Q: What does DFT (PBEsol) give for CaHgO2 (P6_3/mmc)?
A: The bulk modulus B is 75 GPa.

Task: estimate the PBEsol+DMFT result for Co substituting for Fe (site 4 of 5) in MnFe5Ni (R3m) (20% Co).
Answer: largest paramagnetic-state d-shell local moment at long times 2.739 Bohr magnetons and largest equal-time local magnetic moment of any d shell 3.178 Bohr magnetons

Task: estimate the DFT (r2SCAN) result for a TiCu2(100) slab (Cmcm) (3.9 Å thick film).
Answer: avg. NN distance rNN 2.568 Å, vertical distance between the film's topmost and bottommost nuclei 2.690 Å and closest atom–atom distance 2.568 Å

Q: What does HSE06+D3(BJ) give for a neutral sulfur monovacancy (next to 1 Hf and 2 V) in Hf3VS2Se6 (Cm) (36-site supercell)?
A: The net spin magnetic moment per cell is 5 Bohr magnetons and the maximum local spin moment is 2.028 Bohr magnetons.

Task: estimate the DFT (r2SCAN) result for a Cu2FeSnS4(100) slab (I-42m) (8.1 Å thick film) (remark: not the ground state).
Answer: surface energy γ 0.8 J m⁻²

Q: What does HSE03 give for a Rb2Pd3S4(010) slab (Fddd) (10.7 Å thick film) (remark: doubtful: it includes the strain energy of another functional's geometry)?
A: The surface energy γ is 0.9 J m⁻².

Q: What does DFT (PBEsol) give for a HgZn2S2Se(11-20) slab (R3m) (3.9 Å thick film)?
A: The surface energy γ is 0.2 J m⁻².

Q: What does DD-RSH-CAM give for a potassium-for-cesium substitution in Cs2CdPb (Cmcm) (x_K = 25%)?
A: The calculated maximum gap around the Fermi energy is 0.607 eV and the calculated energy of the lowest unoccupied state relative to the highest occupied state is 0.607 eV.

Q: What does DFT (r2SCAN) give for a bismuth-for-tellurium substitution (site 1 of 2) in NbW3Se6Te2 (P3m1) (site fraction 1/6) (remark: doubtful: the average over energy may be far from the value at the Fermi level itself, and can even change the other way)?
A: The mean density of states in a window of roughly ±0.4 eV centred on EF is 0.400 states/eV per atom.

Task: estimate the DFT (PBEsol) result for an Al4Si(001) slab (I4/m) (14.1 Å thick film).
Answer: E_vac − EF 4.3 eV

Q: What does DFT (PBEsol) give for Y2NiAs2 (P6_3/mmc) (remark: without LO-TO splitting)?
A: The ω_max(Γ) is 262 cm^-1.

Q: What does rev-vdW-DF2 give for SiSbTe2S (P1)?
A: The strong optical absorption onset E_onset at 10 μm⁻¹ is 1.380 eV, the 589 nm reflectivity is 50.28 %, the real refractive index (589 nm) is 4.712, the k at 589 nm is 2.299, the real refractive index (193 nm) is 1.336 and the k at 193 nm is 2.071.